Calculated properties

amorphous 2:1:3 indium-gallium-zinc oxide, Zn atom (bonded to 5 O; 2.74 Å from the defect) at interstitial H (charge -1; as a hydroxyl; nearest metals Zn at 2.2 Å, In at 2.4 Å, In at 2.6 Å, Zn at 2.7 Å and Zn at 2.8 Å) | LAK on r2SCAN geometries (remark: such values missed their lab check; a learned potential made the glass; it may ionize in a larger cell; metals trap two of the electrons, and in HSE06 such forms are almost never as stable as charge +1) | ⁶⁷Zn C_Q 13.0 MHz
α-GaN, As(N)-As(N), N↑ − N↓ equivalent to 1 μB at q = +1 and 0 μB at q = 0 | HISS (remark: such values missed their lab check) | classical (Franck-Condon) emission energy for radiative electron capture at charge +1 1.87 eV | vertical photoionization energy for electron emission from charge state 0 3.14 eV | Eem for hole capture at q = 0 (vertical, if radiative) 0.91 eV | E_abs for hole photoemission to the valence band from q = +1 (vertical) 2.19 eV
reaction Ir(hfac)(CO)2(g) + 5/2 H2(g) + 5 O2(g) → Ir(s) + 7 CO2(g) + 6 HF(g), hfac: hexafluoroacetylacetonate | CCSD(T) with measured sublimation enthalpies | ΔH(298 K) of reaction -25.70 eV
amorphous 1:2:1 indium-gallium-zinc oxide, O vacancy holding one H (charge 0; as H on metal; the missing O was bonded to 1 In, 1 Ga and 1 Zn; nearest metals Ga at 1.8 Å, Zn at 2.2 Å, In at 2.5 Å, Zn at 3.2 Å and Ga at 3.2 Å) | r2SCAN meta-GGA (remark: not checked against measurements; a learned potential made the glass; this form is never the stable one in HSE06) | second-moment width √M2 of the full In, Ga and H ESR hyperfine envelope 115.2 mT | standard deviation σ of the entire In, Ga and H hyperfine pattern in ESR after removing the nucleus with the largest contribution 12.6 mT | participation ratio P of the spin distribution (~170-atom cell, whole cell = 1) 0.030
α-cristobalite SiO2(101) with 4.9 single silanols per nm², reaction O-Ta(NMe2)4* + N2H4 → O-Ta(NMe2)3(NHNH2)* + HNMe2 (co-reactant's ligand exchange; following O-H* + Ta(NMe2)5 → O-Ta(NMe2)4* + HNMe2; the grafted Ta is bonded to one O of the surface), 1.63 nm² cell | HSE06-D3(BJ)//r2SCAN+rVV10 (remark: r2SCAN+rVV10 missed its lab check on barriers; a barrierless path may exist; a higher saddle may lie on the way; the saddle covers only a later part of the step; the saddle covers only part of the step) | reverse barrier from the adsorbed products 0.10 eV
the aqueous cleavage of the Y-O bond of Y(OH)2(H2O)-OSi(OH)3 (a cluster model of a silicate of Y) by H3PO4, 3 further explicit waters, etchant at 1 mol/L, a path on which the metal first binds the new group | LC-ωPBE-D3(BJ)/SMD//B3LYP-D4 (remark: this method missed its lab check; the metal has fewer neighbors than in many solids, so may react far more easily than its film; the metal may hold too few waters; ωB97M-V's barriers on metals are below measured ones; forms with a further bridge, which can be much lower, were left out) | Gibbs energy of activation at 25 °C taken as the largest increase from the reactants or any preceding minimum 40.9 kJ/mol | log₁₀(k_TST/s⁻¹) per bond (25 °C, [etchant] = 1 M) 5.6
gaseous TiF2(OH)2, name: difluorodihydroxotitanium | G0W0@ωB97X-D3(BJ)//ωB97X-D3(BJ) (remark: not checked against measurements) | electron binding energy of occupied level 7, numbered downward from the highest with degenerate levels taken together 17.7 eV | electron binding energy of occupied level 8, numbered downward from the highest with degenerate levels taken together 31.2 eV | electron binding energy of occupied level 9, numbered downward from the highest with degenerate levels taken together 35.7 eV
O-vacancy defect near the interface between GeO₂ and Ge(001), d_int = 0.4 Å (in a-GeO₂, from interface #1) | TASK (remark: one site in one model; shallow levels aren't counted) | thermodynamically stable charge state across the entire band gap of Ge 0.00 e
gas-phase dissociative ionization e⁻ + Sc(NH2)(NEtMe)2 → Sc(NEtMe)2 + NH2⁺ + 2 e⁻ | r2SCAN-D4//ωB97X-D3(BJ) (remark: not checked against measurements) | reaction threshold energy from thermochemistry at 0 K 15.21 eV
Ru(cymene)(chd) adsorbed on Ru(10-15) precovered with 5.9 CO per nm², 1.69 nm² cell, chd: 1,3-cyclohexadiene, cymene: p-cymene | r2SCAN+rVV10//rev-vdW-DF2 (remark: the same calculation in rev-vdW-DF2 missed its lab check on clean surfaces; an adsorbate's ring lies on the surface, and has nearly left its metal) | adsorption energy, with more negative values meaning stronger binding -5.24 eV | adsorption energy penalty vs. the clean surface (positive = weaker binding) 1.16 eV
luzonite Ga3AlAs4, bismuth-on-aluminum substitution, an ordered alloy | r2SCAN with HSE06 band edges | most positive stable charge state 2 e | minimum stable charge state 0.00 e
the aqueous cleavage of the Si-O bond of SiH(GeH3)2-OH (a cluster model of SiGe) by water, 3 further explicit waters, in pure water, associative path | PBE0-D3(BJ)/SMD//B3LYP-D4 (remark: this method missed its lab check; in ωB97M-V/SMD it lies below a neighboring minimum, so is no barrier from that side) | ΔG_TS1 vs. isolated reactants (Si–O bond making plus 2 H transfers, T = 25 °C) 75.2 kJ/mol | G_rel of the second TS (Si–O bond rupture with 2 H transfers, 25 °C, isolated reactants = 0) 75.3 kJ/mol